a polar Pca2_1 ZrO2(001) slab between the Ti faces of two TiN(111) electrodes shorted together (8 cation planes thick, rock-salt TiN strained to fit the film, abrupt single-domain model, polarization counted from cubic fluorite, with 1/2 H added for each outermost cation at its top interface, polarized away from the top interface, at the interface that the polarization points toward) was studied in r2SCAN+rVV10 (remark: not checked against measurements; the film reconstructed here), where its areal density of contacts from the film's O to the electrode's Ti equals 22.5 per nm², its shortest length of contacts from the film's O to the electrode's Ti equals 2.01 Å, its mean length of contacts from the film's O to the electrode's Ti equals 2.15 Å, its areal density of contacts from the film's Zr to the electrode's Ti equals 22.5 per nm², its shortest length of contacts from the film's Zr to the electrode's Ti equals 2.74 Å and its mean length of contacts from the film's Zr to the electrode's Ti equals 3.19 Å.